{"formula": "Cu7Pd", "sg": "Fm-3m, cubic", "xc": "DFT (r2SCAN)", "volume [Å³ per atom]": 12.0}
{"formula": "MgAg2Zn", "sg": "Fm-3m", "xc": "r2SCAN+rVV10", "net magnetic moment [μB per atom]": 0.00}
{"formula": "CuGe2As3", "sg": "Cc, monoclinic", "xc": "DFT-PBEsol", "net magnetic moment [μB per atom]": 0.00}
{"formula": "Cu2HgGeTeS3", "sg": "Cm", "xc": "r2SCAN+rVV10", "formation energy [eV per atom]": -0.29}
{"formula": "MnYSi2", "sg": "Cmcm, orthorhombic", "xc": "r2SCAN+rVV10", "remark": "the magnetic order is undecided", "largest atomic moment [μB]": 2.26, "magnetisation [T]": 0.00, "size of the spin polarisation at Fermi level [%]": 0.00, "lead of parallel spins over the best other order [meV per magnetic atom]": -0.3}
{"formula": "YZrB4", "sg": "Pmmm", "xc": "DFT (r2SCAN)", "density [g/cm³]": 5.53, "energy above competing phases [meV/atom]": 23, "cohesive energy [eV/atom]": 6.59, "states at Fermi level [per eV per atom]": 0.20}
{"formula": "CuAu-ordered In0.5Ga0.5Sb(112) surface", "sg": "P-4m2, tetragonal", "xc": "DFT (r2SCAN)", "adsorption energy of whole CO2 in r2SCAN [eV]": -0.17}
{"formula": "OsNa2O5", "sg": "Cc, monoclinic", "xc": "DFT (r2SCAN)", "bulk modulus [GPa]": 32}
{"formula": "Ba13Nb14O42", "sg": "P-1", "xc": "hybrid DFT (HSE06)", "largest atomic moment [μB]": 0.17, "magnetisation [T]": 0.05}
{"formula": "Ir2NiSc4(0001) surface", "sg": "R-3m, rhombohedral", "xc": "BEEF-vdW, on RPBE's structures", "adsorption energy of H by BEEF-vdW [eV]": -0.44, "adsorption energy of CH3 by BEEF-vdW [eV]": 0.46, "adsorption energy of H less that of CH3 by BEEF-vdW [eV]": -0.90}
{"formula": "Sn8Zn4Cd3FeSb16", "sg": "I-4, tetragonal", "xc": "r2SCAN+rVV10", "largest atomic moment [μB]": 3.19, "magnetisation [T]": 0.00, "lead of parallel spins over the best other order [meV per magnetic atom]": -13}
{"formula": "CeHgV2O8", "sg": "I-4m2", "xc": "DFT (r2SCAN)", "volume [Å³ per atom]": 13.7}
{"formula": "Ag16Cd7AuSi8O32", "sg": "P1", "xc": "DFT (r2SCAN)", "remark": "the magnetic order is undecided", "largest atomic moment [μB]": 0.15, "magnetisation [T]": 0.01}
{"formula": "Y2Mo2C3", "sg": "C2/m", "xc": "DFT (r2SCAN)", "density [g/cm³]": 6.49, "energy above competing phases [meV/atom]": -58, "cohesive energy [eV/atom]": 6.50, "states at Fermi level [per eV per atom]": 0.22}
{"formula": "AlSiCN", "sg": "P3m1, trigonal", "case": "interstitial arsenic atom", "xc": "the study of a defect (r2SCAN, against HSE06's band edges)", "defect's formation energy in mid-gap, under the growth that favours it [eV]": 9.53, "interstitial's formation energy in mid-gap, from its element [eV]": 9.53}
{"formula": "Ga4Y3", "sg": "Immm, orthorhombic", "xc": "DFT (r2SCAN)", "remark": "the magnetic order is undecided", "net magnetic moment [μB per atom]": 0.10}